## C5H5NO3S [P21/c], under 1.5 GPa pressure
rVV10 results
electron effective mass m*: 1.98 m_0

## ordered Zr0.25Ti0.75O2 [Pm], uniaxially strained by +2.4% along [010]
DFT-PBEsol results
remark: doubtful
electron effective mass m*: 3.05 m_0

## Hf2Ga2O7 [C2/m]
DFT-r2SCAN results
electron effective mass m*: 0.43 m_0

## C7H6FN3O4S2 [P1], (001)-plane biaxial strain: +1.2%
HSE06+D3 results
remark: doubtful
electron effective mass m*: 6.52 m_0

## ordered Mg1.5Zn0.5AlPN4 [P1]
DFT-PBEsol results
electron effective mass m*: 0.37 m_0

## C8H12S4 [P-1], under 1 GPa pressure
rVV10 results
remark: doubtful
electron effective mass m*: 2.08 m_0

## Ga2B2P3Sb [R3m], +3% biaxial strain in the (0001) plane
LAK results
electron effective mass m*: 0.22 m_0

## CrTeBr [C2/m]
rVV10 results
electron effective mass m*: 0.56 m_0

## cesium hexafluorobromate [R-3m], uniaxially strained by +3% along [0001]
DFT-HSE06 results
remark: doubtful
electron effective mass m*: 2.42 m_0

## ordered BiSb2O4Br0.5Cl0.5 [I4/mmm], lattice parameters set to In2Sb4O8BrCl values
rSCAN results
electron effective mass m*: 0.30 m_0

## β-beryllium oxide, uniaxially strained by -3% along [100]
DFT-r2SCAN results
electron effective mass m*: 0.58 m_0

## Al3BN4 [Imm2]
DFT-PBEsol results
electron effective mass m*: 0.45 m_0